In the lab, CuInS2 (I-42d) shows an ionisation energy of 5.05 eV. a chalcopyrite CuInS2(1 0 1) slab (outermost layer Cu, subsurface S, from the bulk band edges) was studied in r2SCAN meta-GGA, where its IP equals 5.25 eV.
Within r2SCAN meta-GGA, Sc4SiSe3 (I4/mmm, #139) is found to have a shortest Sc–Si bond length of 2.61 Å and a shortest Sc–Se bond length of 2.72 Å.
Within r2SCAN meta-GGA, a Nb4V2Si5(1 1 0) slab (Ibam, #72) (outermost layer Si, subsurface Si and Si) is found to have a γ_surf of 2.03 J m-2.
Within r2SCAN+U, a SrMg2NiF8(0 1 0) slab (Cmmm, #65) (outermost layer F, subsurface F and SrMg2NiF4) is found to have a height of occupied surface states above the valence-band maximum (VBM) of 0.12 eV, an energy of the lowest unoccupied surface state below the CBM of 0.89 eV and an average surface stress (fxx + fyy)/2 (positive in tension) of 0.3 N/m.